We ran r2SCAN on RuGa2 (space group Fddd) (+2% biaxial strain in the (100) plane, other dimensions held) (remark: doubtful: the gap is so narrow that the bands may be crossed or inverted) and found that its computed Eg^dir is 1.134 eV.

We ran DD-PBE0 on SrSbAsO6 (space group P312, #149) and found that its computed Eg^dir is 6.484 eV.

We ran DD-r2SCANH on MgGa2SiP4 (space group I-42m, #121) (fixed MgGa2SiAs4 cell) and found that its computed Eg^dir is 1.973 eV.

When Sc2GaAlN4 (space group I-4, #82) is calculated with BEEF-vdW, the computed Eg^dir is 3.024 eV.

When Ca2PtO4 (space group Imma, #74) is calculated with HSE06, the computed Eg^dir is 2.879 eV.

When ordered Ga0.5Al0.5N (space group R3m, #160) (+1% axial strain in the [11-20] direction) is calculated with HLE16, the computed Eg^dir is 3.390 eV.

As measured, GaN (P63mc) has a band gap of 3.44 eV (direct). We ran HISS on rock-salt gallium nitride (space group Fm-3m, #225) and found that its computed Eg^dir is 5.511 eV.

When InAl2BAs4 (space group P3m1, #156) (fixed InAl2BP4 cell) is calculated with HISS, the computed Eg^dir is 0.537 eV.

When C2Cl4S2 (space group P21/c, #14) is calculated with mBEEF, the computed Eg^dir is 3.410 eV.

We ran HISS on In3GaP3Sb (space group R3m, #160) (fixed In3GaAs3Sb cell) and found that its computed Eg^dir is 0.681 eV.

We ran rVV10+SOC on SnCdSe2 (space group P-4m2, #115) and found that its computed Eg^dir is 0.466 eV.

When Ba2Ag2S2Se (space group C2/m, #12) (ε_biax = +1.5% in the (001) plane) is calculated with HSE06, the computed Eg^dir is 2.040 eV, the strain energy per atom is 3.333 meV atom⁻¹ and the ⟨σ∥⟩ (tension positive) is 1.206 GPa.